DFT results

Formula; Case; Theory; Remark; Result
clean GaN(101̄0); reacted HBr (split into Br (on Ga) and H (on N)), coverage 1.01 per nm²; r2SCAN on r2SCAN+rVV10 geometries; other products may be lower; adsorption-induced vacuum level shift ΔE_vac (relative to the surface without adsorbate) 0.45 eV
CHCCHCO(ads) on Co(0001); -; RPBE//rev-vdW-DF2; the same calculation in rev-vdW-DF2 missed its lab check; "surface binding energy of the adsorbate, Eb (negative if bound) -2.26 eV; formation energy referenced to gas-phase CH₄, H₂O and H₂ 6.55 eV"